crystal & space group & system & method & result \\
\hline
BaTiV$_2$O$_8$ & P$\bar{3}$m1, No. 164 & - & DFT-PBEsol & c$_{33}$ 101.5 GPa; c$_{44}$ 29.83 GPa; ν (Hill average) 0.308; polycrystalline longitudinal sound velocity 5.686 km/s; isotropic aggregate V$_S$ 2.995 km/s; Debye temperature derived from elastic moduli 401.2 K \\
ZrHfSnSe$_6$ & P3m1, No. 156 & - & BEEF-vdW & c$_{33}$ 14.61 GPa; c$_{44}$ 3.13 GPa; ν (Hill average) 0.234 \\
Ba2SnBi5 intermetallic & I4mm, #107 & cell parameters taken from Ba2AlBi5 & DFT-r2SCAN & c$_{33}$ 42.68 GPa; c$_{44}$ 17.52 GPa; ν (Hill average) 0.326; polycrystalline longitudinal sound velocity 2.564 km/s; isotropic aggregate V$_S$ 1.302 km/s; Debye temperature derived from elastic moduli 133.7 K \\
Ru$_3$CuAl$_2$ & P3m1, No. 156 & - & DFT-PBEsol & c$_{33}$ 410.8 GPa; c$_{44}$ 66.40 GPa; ν (Hill average) 0.315; polycrystalline longitudinal sound velocity 6.171 km/s; isotropic aggregate V$_S$ 3.209 km/s; Debye temperature derived from elastic moduli 450.2 K \\
Li$_2$BrI & P4/mmm, No. 123 & - & DFT (LDA) & c$_{33}$ 55.84 GPa; c$_{44}$ 17.74 GPa; ν (Hill average) 0.234; polycrystalline longitudinal sound velocity 3.572 km/s; isotropic aggregate V$_S$ 2.105 km/s; Debye temperature derived from elastic moduli 248.3 K \\
CaScSb2 & I4/mmm & - & DFT-PBEsol & c$_{33}$ 62.92 GPa; c$_{44}$ 25.99 GPa; ν (Hill average) 0.261; polycrystalline longitudinal sound velocity 3.719 km/s; isotropic aggregate V$_S$ 2.116 km/s; Debye temperature derived from elastic moduli 233.3 K \\
V3Ta2Al & P4/mmm & - & DFT-r2SCAN & c$_{33}$ 277.1 GPa; c$_{44}$ 51.33 GPa; ν (Hill average) 0.349; polycrystalline longitudinal sound velocity 5.094 km/s; isotropic aggregate V$_S$ 2.454 km/s; Debye temperature derived from elastic moduli 331.3 K \\
BaWPO6 & P312 & - & DFT-PBEsol & c$_{33}$ 127.6 GPa; c$_{44}$ 35.26 GPa; ν (Hill average) 0.322; polycrystalline longitudinal sound velocity 5.413 km/s; isotropic aggregate V$_S$ 2.774 km/s; Debye temperature derived from elastic moduli 387.2 K \\